First-principles data

Crystal & Space group & System & Method & DOS near E$_{F}$ (about ±0.2 eV) [states/eV per atom] \\
\hline
NbRu$_{2}$RhAl$_{2}$ & P4mm, no. 99 & (110) surface, 8.6 Å film & DFT (PBEsol) & 0.608 \\
ThRh$_{2}$B$_{2}$C & I4/mmm, no. 139 & - & r²SCAN+SOC & 0.177 \\
D019 WIr$_{3}$ & - & (10-10) surface, 9.5 Å film & DFT (PBEsol) & 0.604 \\
Sc$_{3}$GaO & Cmcm, no. 63 & (110) surface, 12.7 Å film & r2SCAN meta-GGA & 0.755 \\